Formula & Space group & Theory & E_f [eV atom⁻¹] \\
\hline
MnFe2Se4 & Pban, #50 & r2SCAN+rVV10 & -0.50 \\